Simulation summary

Crystal	Case	Theory	Remark	Quadrupole coupling C_Q of ¹⁷O [MHz]
a-InGaZnO₄ (cooling rate 3 K/ps)	O atom (bonded to 3 In and 1 Zn at 1.95 to 2.21 Å), quenched structure 5, no defects	LAK on r²SCAN geometries	such values missed their lab check; a learned potential made the glass	-1.73